{"compound": "Hf₄AuSiC₂", "space_group": "P6̄m2, #187", "method": "r2SCAN", "density of states at the Fermi energy [per eV per atom]": 0.42}
{"compound": "La₂NiZn", "space_group": "P2₁/m, #11", "method": "r2SCAN", "density of states at the Fermi energy [per eV per atom]": 0.69}
{"compound": "Sc₆MnZn₅", "space_group": "Immm, #71", "method": "r2SCAN", "density of states at the Fermi energy [per eV per atom]": 0.84}
{"compound": "Y₂N", "space_group": "P3̄m1, #164", "method": "r²SCAN+rVV10", "density of states at the Fermi energy [per eV per atom]": 0.42}
{"compound": "Cr5P3", "space_group": "P63/mcm", "method": "r2SCAN", "density of states at the Fermi energy [per eV per atom]": 0.61}
{"compound": "Ti₂RhPdAl₂", "space_group": "P6̄m2, #187", "method": "r2SCAN", "density of states at the Fermi energy [per eV per atom]": 0.57}
{"compound": "IrPt3", "space_group": "R-3m", "method": "r2SCAN", "density of states at the Fermi energy [per eV per atom]": 1.51}
{"compound": "FeTi₄S₈", "space_group": "C2/m, #12", "method": "r2SCAN", "density of states at the Fermi energy [per eV per atom]": 0.44}
{"compound": "Sr₂RhPt₃Ge₄", "space_group": "P4̄m2, #115", "method": "r2SCAN", "density of states at the Fermi energy [per eV per atom]": 0.45}
{"compound": "β-Sn", "space_group": "I4₁/amd, #141", "method": "r2SCAN", "density of states at the Fermi energy [per eV per atom]": 0.44}
{"compound": "Ba4Rh3C5", "space_group": "C2/m", "method": "r2SCAN", "density of states at the Fermi energy [per eV per atom]": 0.37}
{"compound": "HfZn₄", "space_group": "Imma, #74", "method": "r2SCAN", "density of states at the Fermi energy [per eV per atom]": 0.41}
{"compound": "Ba₂NiPdZn₆", "space_group": "Fm3̄m, #225", "method": "r2SCAN", "density of states at the Fermi energy [per eV per atom]": 0.33}
{"compound": "CaNi4Sb12", "space_group": "Im-3", "method": "r2SCAN", "density of states at the Fermi energy [per eV per atom]": 0.65}
{"compound": "FeRhSn₄", "space_group": "I422, #97", "method": "r2SCAN", "density of states at the Fermi energy [per eV per atom]": 0.52}
{"compound": "YSc₂Pd₄Al", "space_group": "R3̄m, #166", "method": "r2SCAN", "density of states at the Fermi energy [per eV per atom]": 0.56}
{"compound": "AgAuBr₃", "space_group": "P1̄, #2", "method": "r²SCAN+rVV10", "density of states at the Fermi energy [per eV per atom]": 0.24}
{"compound": "Mg₂PdZnGa", "space_group": "P2₁/m, #11", "method": "r2SCAN", "density of states at the Fermi energy [per eV per atom]": 0.25}
{"compound": "Mg₅Au", "space_group": "P6̄2m, #189", "method": "r2SCAN", "density of states at the Fermi energy [per eV per atom]": 0.26}
{"compound": "HfPd7Ga2", "space_group": "I4/mmm", "method": "r2SCAN", "density of states at the Fermi energy [per eV per atom]": 0.35}
{"compound": "Ca3YZr2N6", "space_group": "C2/m", "method": "r2SCAN", "density of states at the Fermi energy [per eV per atom]": 0.52}
{"compound": "MnCr₂VTe₆", "space_group": "R3, #146", "method": "r²SCAN+rVV10", "density of states at the Fermi energy [per eV per atom]": 0.48}
{"compound": "CuFeAtO₆", "space_group": "P4₂nm, #102", "method": "r²SCAN+U", "density of states at the Fermi energy [per eV per atom]": 0.18}
{"compound": "Mg3Ni2PdIn3", "space_group": "P-62m", "method": "r2SCAN", "density of states at the Fermi energy [per eV per atom]": 0.39}
{"compound": "Mg₂Ni₂Sn", "space_group": "C2/c, #15", "method": "r2SCAN", "density of states at the Fermi energy [per eV per atom]": 0.49}
{"compound": "Y₃Au₄Zn₂", "space_group": "Amm2, #38", "method": "r2SCAN", "density of states at the Fermi energy [per eV per atom]": 0.58}
{"compound": "Pd₁₂In₃Ge", "space_group": "P4/mmm, #123", "method": "r2SCAN", "density of states at the Fermi energy [per eV per atom]": 0.67}
{"compound": "Pd2Cu5Zn", "space_group": "Pbam", "method": "r2SCAN", "density of states at the Fermi energy [per eV per atom]": 0.22}
{"compound": "HfTiNi2Ge4", "space_group": "P4mm", "method": "r2SCAN", "density of states at the Fermi energy [per eV per atom]": 0.58}
{"compound": "Sc₂Zn₃In₃", "space_group": "P6̄m2, #187", "method": "r2SCAN", "density of states at the Fermi energy [per eV per atom]": 0.38}
{"compound": "SrPdZn₂In", "space_group": "Imm2, #44", "method": "r2SCAN", "density of states at the Fermi energy [per eV per atom]": 0.52}
{"compound": "Y₄Al₅Si₂", "space_group": "P2/m, #10", "method": "r2SCAN", "density of states at the Fermi energy [per eV per atom]": 0.46}